Simulation summary

monoclinic HfO2 [P21/c], interstitial W atom, total magnetic moment 1 μB for q = +1 and 0 μB for q = 0 by r²SCAN (remark: the spin is unsure; this method missed its lab check) → ε(1+/0) − E_v 3.65 eV, E_c − ε(1+/0) 0.94 eV
BN [F-43m], O on N's site next to Si on B's site, in its lowest form at each charge by HSE (remark: the pair may not be bound; not checked against measurements) → ε(2+/0) − E_v 3.95 eV, pressure coefficient of the (+2/0) charge transition level with respect to the valence band edge 4 meV/GPa, pressure coefficient of the energy separation from the (+2/0) level up to the CBM -1 meV/GPa
HfZrO4 [P21], Li substituting for Hf, alloy with ordered site occupancies by HSE (remark: a charge may not be stable; the host's gap may be too narrow) → ε(1+/0) − E_v 1.04 eV, E_c − ε(1+/0) 4.70 eV, ε(0/1−) − E_v 1.19 eV, E_c − ε(0/1−) 4.55 eV
zinc-blende CdTe, W substituting for Cd by DD-RSH-CAM (remark: spin-orbit coupling matters here, and is left out; less sure for a partly filled d or f shell) → ε(2+/1+) − E_v 0.80 eV, E_c − ε(2+/1+) 1.17 eV
Si2N2O [Cmc21], Bi on Si's site, in its lowest form at each charge by DD-r²SCAN (remark: a doubtful state; not checked against measurements) → ε(0/1−) − E_v 3.41 eV, pressure coefficient of the (0/-1) charge transition level with respect to the valence band edge 30 meV/GPa, pressure coefficient of the energy separation from the (0/-1) level up to the CBM 33 meV/GPa
cubic ZnS, Sc substituting for Zn, total magnetic moment 0 μB for q = +1 and 1 μB for q = 0 by DD-r²SCAN → ε(1+/0) − E_v 3.25 eV, E_c − ε(1+/0) 0.68 eV; vs experiment: ZnS (phase not stated): defect level below the conduction band = 0.35 eV (for Sc, donor, on Zn site), defect level below the conduction band = 0.35 eV (for Sc, donor, Zn site)
rutile TiO2 [P42/mnm], W on Ti's site, net spin 0 μB at charge +2 and 1 μB at charge +1 by HSE (remark: depends on the cell's size) → ε(2+/1+) − E_v 3.06 eV, E_c − ε(2+/1+) 0.36 eV
Mg3CdTe4 [P-43m], Sb on Cd's site, an ordered alloy by HSE (remark: spin-orbit coupling matters here, and is left out; the host's gap may be too narrow) → ε(1+/0) − E_v 1.69 eV, E_c − ε(1+/0) 1.07 eV, ε(0/1−) − E_v 2.12 eV, E_c − ε(0/1−) 0.64 eV